Computed values

crystal	system	functional	remark	C_Q(¹⁷O) [MHz]	ηQ
a-InGaZnO4 obtained at a quenching rate of 3 K ps⁻¹	O atom (bonded to 1 Ga and 3 Zn; 3.06 Å from the defect) at an O vacancy (charge 0; the missing O was bonded to 2 In and 1 Zn; nearest metals Zn at 1.6 Å, In at 1.9 Å, In at 1.9 Å, Ga at 3.3 Å and Zn at 3.6 Å)	r2SCAN meta-GGA	such values missed their lab check; a learned potential made the glass	-2.82	0.78